Simulation summary

Q: What does r2SCAN give for the (100) Ta5NbC6 surface in #12 (4.7 Å thin film) (remark: doubtful: it includes the strain energy of another functional's geometry)?
A: The surface energy γ is 3.62 J/m².

Q: What does r2SCAN give for the (11-20) Ga2AlSb3 surface in #156 (8.8 Å thin film)?
A: The surface energy γ is 0.58 J/m².

Task: estimate the PBE result for the (110) surface of ScInN2 in P4/mmm (6.8 Å film) (remark: doubtful: it includes the strain energy of another functional's geometry).
Answer: surface energy γ 0.83 J/m²

Q: What does PBEsol give for the (010) FeNiB2 surface in #11 (7.5 Å thin film) (remark: doubtful)?
A: The surface energy γ is 3.30 J/m².

Q: What does PBEsol give for the (110) surface of LaZn2 in Imma (5.9 Å film)?
A: The surface energy γ is 1.22 J/m².

Q: What does PBEsol give for the (110) half-Heusler VFeSb surface (6.1 Å thin film) (remark: doubtful)?
A: The surface energy γ is 2.20 J/m².

Task: estimate the PET-OMAD-S+D3(BJ) (machine-learned potential) result for a (110)-oriented surface of metacinnabar (HgS) (12.5 Å thin film).
Answer: surface energy γ 0.45 J/m²

Task: estimate the SevenNet-l3i5 (machine-learned potential) result for the (11-20) surface of EuZn2PAs in P3m1 (4.1 Å film).
Answer: surface energy γ 0.56 J/m²

Task: estimate the PBE result for the (010) Hg2SSe surface in #8 (10.6 Å thin film) (remark: doubtful: it includes the strain energy of another functional's geometry).
Answer: surface energy γ 0.16 J/m²

Task: estimate the PBEsol+D3 result for the (100) BaSeS3 surface in #11 (21.7 Å thin film) (remark: doubtful: it includes the strain energy of another functional's geometry).
Answer: surface energy γ 0.48 J/m²

Q: What does r2SCAN give for the (110) CaH2 surface in #225 (11.4 Å thin film) (remark: doubtful: it includes the strain energy of another functional's geometry)?
A: The surface energy γ is 0.65 J/m².

Task: estimate the MEAM (force field) result for the (110) CoMn surface in #221 (4.0 Å thin film).
Answer: surface energy γ 1.65 J/m²